Calculated properties

Ti₂BiSe [P2₁/c, #14] was studied in r2SCAN, where its avg. Bader charge (Ti) equals 1.23 e, its avg. Bader charge (Bi) equals -1.08 e and its avg. Bader charge (Se) equals -1.38 e.
Within r2SCAN, MgPd₃Zn₂ [P4/mmm, #123] is found to have an avg. Bader charge (Mg) of 1.58 e, an avg. Bader charge (Pd) of -0.83 e and an avg. Bader charge (Zn) of 0.46 e.
Y₆Ge₂SbS₃ [C2/m, #12] was studied in r2SCAN, where its avg. Bader charge (Y) equals 1.77 e, its avg. Bader charge (Ge) equals -2.08 e, its avg. Bader charge (Sb) equals -1.76 e and its avg. Bader charge (S) equals -1.56 e.
Zr₃Co₄As₄ [Pm, #6] was studied in r2SCAN, where its avg. Bader charge (Zr) equals 1.58 e, its avg. Bader charge (Co) equals -0.15 e and its avg. Bader charge (As) equals -1.04 e.
Within r2SCAN+rVV10, C₂₅H₂₄AgN₈O₃P [P1, #1] is found to have an avg. Bader charge (Ag) of 0.49 e, an avg. Bader charge (C) of 0.14 e, an avg. Bader charge (P) of 1.85 e, an avg. Bader charge (O) of -0.59 e, an avg. Bader charge (N) of -0.79 e and an avg. Bader charge (H) of 0.10 e.
Ca₂IrZn [Amm2, #38] was studied in r2SCAN, where its avg. Bader charge (Ca) equals 1.33 e, its avg. Bader charge (Ir) equals -2.01 e and its avg. Bader charge (Zn) equals -0.66 e.
LiCr₂F₆ [Pc, #7] was studied in r2SCAN+U, where its avg. Bader charge (Li) equals 0.93 e, its avg. Bader charge (Cr) equals 1.85 e and its avg. Bader charge (F) equals -0.77 e.
Within r2SCAN+rVV10, KAgBr6 [P-1] is found to have an avg. Bader charge (K) of 0.86 e, an avg. Bader charge (Ag) of 0.48 e and an avg. Bader charge (Br) of -0.22 e.
Within r2SCAN+rVV10, C₁₀H₁₀Br₂Cl₄CuN₂ [C2/c, #15] is found to have an avg. Bader charge (N) of -1.36 e, an avg. Bader charge (H) of 0.22 e, an avg. Bader charge (Cu) of 0.97 e, an avg. Bader charge (C) of 0.20 e, an avg. Bader charge (Br) of 0.07 e and an avg. Bader charge (Cl) of -0.64 e.
Within r2SCAN, RbYS₄ [P4/nbm, #125] is found to have an avg. Bader charge (Rb) of 0.83 e, an avg. Bader charge (Y) of 2.00 e and an avg. Bader charge (S) of -0.71 e.
Within r2SCAN, Co₄Al₁₁ [P1̄, #2] is found to have an avg. Bader charge (Co) of -3.85 e and an avg. Bader charge (Al) of 1.40 e.
Within r2SCAN+rVV10, BaSrNiZn [R3m, #160] is found to have an avg. Bader charge (Ba) of 0.83 e, an avg. Bader charge (Sr) of 0.84 e, an avg. Bader charge (Ni) of -1.06 e and an avg. Bader charge (Zn) of -0.61 e.